Calculated properties

With r2SCAN+rVV10, we obtain for C8H7FO2 (P2_1/c) a per-atom electron population of the occupied C(2p) states of 2.7, an occupied C 2p band center relative to the valence band maximum of -5.28 eV, a per-atom electron population of the occupied H(1s) states of 0.6, an occupied H 1s band center relative to the valence band maximum of -5.90 eV, a per-atom electron population of the occupied O(2p) states of 4.6 and an occupied O 2p band center relative to the valence band maximum of -4.47 eV.